Simulation summary

Task: estimate the RPBE at r2SCAN's lattice result for N substituting for O adjacent to Zn substituting for In in bixbyite indium sesquioxide (C1 geometry, q = +3).
Answer: interatomic distance d_N–O from the defect N, averaged over 2 adjacent O atoms 1.357 angstrom

Task: estimate the HSE06 at r2SCAN's lattice result for N substituting for O adjacent to Ti substituting for Zr in monoclinic zirconium oxide (charge state +3, 3-fold coordinated O site, C1 symmetry).
Answer: interatomic distance d_N–O from the defect N, averaged over 2 adjacent O atoms 1.419 angstrom

Q: What does r²SCAN give for N substituting for O adjacent to Sr substituting for Hf in ordered Hf0.5Zr0.5O2 (Pc, #7) (polar ortho. phase, Hf and Zr (001) planes stacked alternately, O site of coordination number 3, net charge +2, C1 defect symmetry)?
A: The interatomic distance d_N–O from the defect N, averaged over 2 adjacent O atoms is 1.349 angstrom and the total spin magnetic moment is 1 μ_B.